Calculated properties

WC run on body-centered cubic V, (110) surface plane, thickness t = 10.6 Å (remark: doubtful: it includes the strain energy of another functional's geometry) finished: E_surf = 2.59 J/m2 [expt.: V (bcc, Im-3m): mean surface energy 2.5 J/m²]
HSE03 run on ZnCdCl4, freestanding sheet finished: ionization potential = 8.70 eV
DFT (PBE) run on SnGeO4 (P2_1/c), (010) surface plane, thickness t = 4.9 Å finished: ionization potential = 7.43 eV
DFT (LDA) run on Ag3AsS4 (P-43m), neutral Ag interstitial, 32-atom cell finished: density of electronic states g(E) within roughly 0.4 eV on either side of the Fermi level = 0.136 states/eV per atom
DFT (PBE) run on NbZrHfN3 (Imm2) finished: density of electronic states g(E) within roughly 0.2 eV on either side of the Fermi level = 0.329 states/eV per atom
DFT (LDA) run on CuAl2 (P-3m1), (11-20) surface plane, thickness t = 4.3 Å (remark: doubtful: it includes the strain energy of another functional's geometry) finished: E_surf = 1.33 J/m2
DFT (r2SCAN) run on CdI2-type MgI2 (P-3m1), sheet, 1 layer finished: electron affinity χ = 2.47 eV
DFT (r2SCAN) run on AgAl3 (P-6m2), (11-20) surface, 10.1 Å film finished: density of electronic states g(E) within roughly 0.2 eV on either side of the Fermi level = 0.402 states/eV per atom
DFT (PBE) run on beta-CsCl, (110) surface plane, thickness t = 22.5 Å finished: ionization potential = 5.46 eV [expt.: CsCl (Pm-3m): ionisation energy 7.71 eV (photoelectric threshold)]
PET-MAD-S 1.6 (machine-learned potential) run on Ru2NbTa (P4/mmm) finished: incompressibility = 194 GPa
MEAM (force field) run on L11 CuNi, (10-10) surface plane, thickness t = 5.0 Å finished: E_surf = 1.59 J/m2
RPBE run on Sn2Cd2SSe3 (R3m), Cd_i^{0}, calculated in a cell of 32 atoms finished: calculated highest occupied to lowest unoccupied eigenvalue gap = 0.000 eV
DFT (PBE) run on PdPtSi2 (Pmc2_1), (010) surface plane, thickness t = 17.8 Å finished: vacuum work function = 4.86 eV
DFT (PBEsol) run on delta-MoN (P6_3mc), V_Mo^{0} (site 1 of 2), calculated in a cell of 32 atoms finished: mean outward displacement of first-shell atoms from the defect site = -0.002 Å, largest atomic shift in the host crystal = 0.127 Å
DFT (PBE) run on rutile VO2 (P42/mnm), Bi substituting for V, under +2.4% of biaxial strain in the (001) plane, 12.5% Bi finished: cell length a = 4.696 Å, length of lattice vector c = 2.954 Å, average bond length at the dopant site (6 nearest neighbors) = 2.267 Å, relative change in volume per atom = 5.340 %
DFT (PBEsol) run on In2SbAs (Cm), (010) surface plane, thickness t = 13.4 Å finished: ionization potential = 4.68 eV
DFT (PBEsol) run on GeSi3C3Sn (R3m), (11-20) surface, 5.0 Å film finished: mean nearest-neighbour distance = 1.926 Å, height difference between the highest and lowest nuclei in the film = 4.854 Å, shortest interatomic contact = 1.657 Å
SevenNet-0 (machine-learned potential) run on Sn2GeSiN4 (Pma2) finished: incompressibility = 89 GPa
rSCAN run on B3P2Sb (P3m1), V_P^{0} (site 1 of 2), calculated in a cell of 24 atoms finished: cell spin magnetic moment = 1 μ_B, largest single-site spin moment (m_max) = 0.340 μ_B
DFT (PBEsol) run on CrF3 (R-3c), Zn substituting for Cr, 25% Zn finished: calculated maximum gap around the Fermi energy = 1.355 eV, calculated highest occupied to lowest unoccupied eigenvalue gap = 0.000 eV
revPBE run on CoAgAl2 (P4/mmm), neutral Co-on-Ag antisite, under -2.4% of biaxial strain in the (001) plane (on the ordered crystal's own axes), 32-atom cell, from the pure elements (remark: doubtful: it includes the strain energy of another functional's geometry) finished: E_form = -0.54 eV
MACE-MPA-0+D3(BJ) (machine-learned potential) run on InGaSSe (R3m), neutral H interstitial, 28-atom cell, from the pure elements finished: E_form = 0.56 eV
DFT (LDA) run on Mo3WSe8 (Pmm2), Se_Mo^{0} (site 1 of 3), calculated in a cell of 24 atoms (remark: doubtful: the moment doesn't fit the electron count, so bands are partly filled on this k-mesh) finished: calculated maximum gap around the Fermi energy = 0.317 eV, calculated highest occupied to lowest unoccupied eigenvalue gap = 0.000 eV
DFT (PBEsol) run on Al2GaP3 (P3m1), (11-20) surface plane, thickness t = 3.9 Å finished: ionization potential = 5.88 eV